DFT results

Calculations on monoclinic Al3GaIn2P6 (Cm) with GFN1-xTB (tight binding) (remark: without LO-TO splitting) yield a highest zone-center phonon frequency of 400 cm⁻¹.
Calculations on tetragonal TiCuKN2 (P-4m2) with PET-OMAD-S (machine-learned potential) (remark: without LO-TO splitting) yield a highest zone-center phonon frequency of 542 cm⁻¹.